Y impurity in the Σ5 (001) twist GB of bcc Mo, substitutional at the most open Mo site, one solute per 0.99 nm² by r2SCAN (remark: this method missed its lab check) -> E<sub>seg</sub> vs. substitutional solute in bulk Mo (E<sub>seg</sub> < 0: segregation favored) -1.25 eV
titanium at the coincidence interface joining Mo(110) to a graphene bilayer, a single solute atom per 1.12 nm², 16:22 in-plane cell ratio, misoriented by 6.2°, graphene strained -0.1%/-2.6% by RPBE+D4 (remark: not checked against measurements; an idealized interface, with no sites tried inside the graphene; its dispersion energy is unsure; its electronic state is unsure) -> energy change on moving the solute from a substitutional site in bulk Mo to the most stable segregation site -0.19 eV